* MgZnHg2O4 (P-1): SevenNet-0 (machine-learned potential) bulk modulus B_0 78 GPa
* Cr2Rh (Fd-3m): HISS bulk modulus B_0 304 GPa
* Mn4GaAl (Cmmm): PBEsol bulk modulus B_0 229 GPa
* tetragonal Fe2CoMn2Ni (P4mm, no. 99): PBEsol (remark: doubtful) bulk modulus B_0 223 GPa
* tetragonal Li4OCl2 (I4/mmm, no. 139): SevenNet-0 (machine-learned potential) bulk modulus B_0 40 GPa
* trigonal Lu2S2Te (P-3m1, no. 164): PET-OMat-S (machine-learned potential) bulk modulus B_0 67 GPa
* orthorhombic VRuIr2O8 (Immm, no. 71): PET-OMat-S (machine-learned potential) bulk modulus B_0 231 GPa
* trigonal Pd2CuSn2 (P-3m1, no. 164): PBEsol bulk modulus B_0 116 GPa
* cubic TiPtSi (F-43m, no. 216): r2SCAN bulk modulus B_0 180 GPa
* monoclinic Ta2CrMn2V (C2/m, no. 12): PET-OMat-S (machine-learned potential) bulk modulus B_0 213 GPa
* monoclinic TiSiTa2C4 (P2/m, no. 10): PBEsol bulk modulus B_0 289 GPa
* RuCuAl2 (Fm-3m): PBEsol bulk modulus B_0 175 GPa
* tetragonal ScZrV2P2 (I4mm, no. 107): PBEsol bulk modulus B_0 169 GPa
* trigonal PbSn2Se3 (P-3m1, no. 164): PET-OMAD-S (machine-learned potential) bulk modulus B_0 48 GPa
* monoclinic BeCuGaSe3 (Cm, no. 8): r2SCAN bulk modulus B_0 72 GPa
* orthorhombic Mg2ZrO4 (Imma, no. 74): rigid-ion Morse (force field) bulk modulus B_0 145 GPa
* rhombohedral Sc2GaAl2N5 (R3m, no. 160): PBEsol bulk modulus B_0 231 GPa
* rhombohedral MoSeTe (R3m, no. 160): rev-vdW-DF2 bulk modulus B_0 44 GPa
* BaRh2Mg3 (P6/mmm): HSE06 bulk modulus B_0 61 GPa
* trigonal Ti2SSe2Te (P3m1, no. 156): rVV10 bulk modulus B_0 37 GPa
* trigonal SrLaAg2Si2 (P-3m1, no. 164): PBEsol bulk modulus B_0 67 GPa
* monoclinic LiYBr4 (C2/m, no. 12): PET-MAD-S 1.6+D3(BJ) (machine-learned potential) bulk modulus B_0 14 GPa
* trigonal MgTlO6I (P312, no. 149): MACE-MPA-0 (machine-learned potential) bulk modulus B_0 106 GPa
* cubic Ba2ScAuO6 (Fm-3m, no. 225): PET-MAD-S 1.6+D3(BJ) (machine-learned potential) bulk modulus B_0 143 GPa
* tetragonal CoCuSn4 (P4/mmm, no. 123): PBEsol bulk modulus B_0 89 GPa
* rhombohedral Ba2CdCu (R3m, no. 160): PBEsol bulk modulus B_0 15 GPa
* orthorhombic TiTa2Pt (Ama2, no. 40): PBEsol bulk modulus B_0 224 GPa
* cubic NbNiCuAl (F-43m, no. 216): HSE06 bulk modulus B_0 179 GPa
* tetragonal CaAuCuSi2 (I-4m2, no. 119): HSE06 bulk modulus B_0 98 GPa
* monoclinic AgAu3Sn (Cm, no. 8): MACE-MPA-0 (machine-learned potential) bulk modulus B_0 93 GPa
* Y4Ti4SiGe3 (I4mm): MACE-MPA-0 (machine-learned potential) bulk modulus B_0 83 GPa
* monoclinic Rb2CaCd2O4 (C2/m, no. 12): PBEsol bulk modulus B_0 49 GPa